First-principles data

| formula | symmetry | theory | result |
|---|---|---|---|
| PbInBr2Cl | Cmcm | r²SCAN shifted to the HSE06 gap+SOC | refractive index at long wavelengths 2.33; electronic permittivity 5.42; refractive index at 589 nm 2.54; birefringence at long wavelengths 0.175; birefringence at 589 nm 0.243; onset of direct absorption at 1 per μm 2.42 eV |
| Mn2Fe4Ga2C | P4/mmm | r2SCAN | permittivity at 633 nm (ε1) -2.2; permittivity at 633 nm (ε2) 21 |